{"formula": "TiFeNiAl", "sg": "F4̄3m, no. 216", "case": "neutral Fe on the Ti site (FeTi), 32-site supercell, all Δμ = 0 relative to the elemental phases", "xc": "DFT-PBEsol", "formation energy E_f [eV]": 1.30}
{"formula": "ZrTiSe3Te", "sg": "Pm", "case": "neutral Se vacancy (site 3 of 6), 24-atom cell, from the pure elements", "xc": "PET-MAD-S 1.6 (machine-learned potential)", "remark": "doubtful: it includes the strain energy of another functional's geometry", "formation energy E_f [eV]": 3.12}
{"formula": "CaLaCo4P4", "sg": "P4/mmm", "case": "neutral Ca vacancy, 40-atom cell, from the pure elements", "xc": "DFT-PBEsol", "formation energy E_f [eV]": 3.14}
{"formula": "Sc₅CuS₈", "sg": "F4̄3m, no. 216", "case": "neutral Sc vacancy (VSc) (6-fold site), 28-site supercell, all Δμ = 0 relative to the elemental phases", "xc": "DFT-r2SCAN", "formation energy E_f [eV]": 8.46}
{"formula": "Sr₂Ag₃In₆", "sg": "P31m, no. 157", "case": "neutral In vacancy (VIn) (10-fold site), 33-site supercell, all Δμ = 0 relative to the elemental phases", "xc": "DFT-HSE06", "remark": "doubtful: it includes the strain energy of another functional's geometry", "formation energy E_f [eV]": 1.13}
{"formula": "Mg₂Y₃Au₃Zn", "sg": "Cm, no. 8", "case": "neutral Y on the Mg site (YMg), 27-site supercell, all Δμ = 0 relative to the elemental phases", "xc": "SevenNet-l3i5 (machine-learned potential)", "formation energy E_f [eV]": 0.36}
{"formula": "CaZrCu₂", "sg": "P4/mmm, no. 123", "case": "neutral Cu on the Zr site (CuZr), 32-site supercell, all Δμ = 0 relative to the elemental phases", "xc": "vdW-DF2", "remark": "doubtful: it includes the strain energy of another functional's geometry", "formation energy E_f [eV]": 0.35}
{"formula": "Ge₅Si", "sg": "P2/m, no. 10", "case": "neutral Ge vacancy (VGe) (site 1 of 5), 72-atom supercell, Si-rich conditions", "xc": "DFT-r2SCAN", "remark": "doubtful", "formation energy E_f [eV]": 3.01}